Calculated properties

Q: What does TASK give for MnN2S2 (P-3m1)?
A: The harmonic average of the effective mass of holes over crystal directions is 0.857 mₑ and the maximum local spin moment is 3.505 μ_B.